Simulation summary

crystal; symmetry; system; method; remark; calculated band gap Eg [eV]; experiment
orthorhombic In4SbBi3; Amm2; +1.6% [010] uniaxial strain; GGA-PBE; -; 0.00; -
hexagonal ZnS; P63/mmc; in the unit cell of NiS; GGA-PBE; -; 0.64; unstrained ZnS (phase not stated): band gap 3.7 eV (0 K)
orthorhombic Ti4VCN4; Immm; +1.6% (001) biaxial strain; rSCAN; -; 0.00; -
SrMg4Si3; P4/mmm; -; GGA-PBEsol; -; 0.00; -
tetragonal KLaTi2O6; P4/mmm; -2.4% (001) biaxial strain; WC; -; 1.99; -
cadmoselite (CdSe); -; -; PBE0@PBE; -; 2.03; band gap 1.7 eV (bulk)
rhombohedral Cs2O; R-3m; +1.5% [1-100] uniaxial strain; GGA-PBEsol; -; 0.52; unstrained Cs2O (R-3m): band gap 2.0 eV
tetragonal perovskite BaTiO3; -; -; GW (G0W0 from PBE); -; 3.29; band gap 3.05 eV (ceramic, 298 K)
monoclinic ordered InP0.75As0.25; Cm; -; GW (G0W0 from PBE); -; 0.88; -
In2GaAlO6; Cm; -; PBE+D3(BJ); -; 1.58; -
InGaSe2; I222; +1.2% biaxial strain in the (001) plane; DFT-LDA; doubtful: the gap is so narrow that the bands may be crossed or inverted; 0.03; -
tetragonal TmCo2Si2; I4/mmm; -; GGA-PBE; -; 0.00; -
ZrSiO4; Cmmm; -; GW (G0W0 from PBE); -; 3.13; ZrSiO4 (amorphous): band gap 6.0 eV
rhombohedral TaWC2; R-3m; +1.6% [1-100] uniaxial strain; SCAN; -; 0.00; -
orthorhombic TiTaO4; Cmc21; under 5 GPa; GGA-PBEsol; -; 0.00; -
rhombohedral HfTa; R-3m; -; GGA-PBE; -; 0.00; -